DFT results

formula, system, method, remark, net Bader charge of the reacting W atom at the TS [e], net Bader charge of the reacting Mo atom at the TS [e], net Bader charge of the reacting N atom at the TS [e]
pristine W(110), "reaction Mo(NtBu)2(NMe2)2 → Mo(NtBu)2(NMe2)* + NMe2* (Mo(NtBu)2(NMe2)2 = bis(tert-butylimido)bis(dimethylamido)molybdenum) at a full inhibitor layer of 3-hexyne (bound by hexyne → C6H9* + ½ H2; 3.4 per nm²), less one molecule per cell,, surface cell area 1.48 nm²", r²SCAN+rVV10, "the inhibitors move aside, over an unknown barrier", 0.30, 2.09, -1.17